Task: estimate the DFT (PBEsol) result for substitutional Al on the Mg site (AlMg) in akimotoite (magnesium metasilicate) (1 in 8).
Answer: lattice parameter a 4.776 Å, length of lattice vector c 13.58 Å, average distance from the dopant site to its 6 nearest neighbors 2.022 Å and relative change in mean atomic volume 1.220 %

Q: What does DFT (PBE) give for substitutional Br on the Se site (BrSe) (site 2 of 4) in triclinic Ga4FeAgSe8 (P1, #1) (1 in 16)?
A: The lattice parameter a is 5.518 Å, the cell parameter along the b axis is 7.055 Å, the length of lattice vector c is 10.61 Å, the average distance from the dopant site to its 3 nearest neighbors is 2.748 Å and the relative change in mean atomic volume is 1.831 %.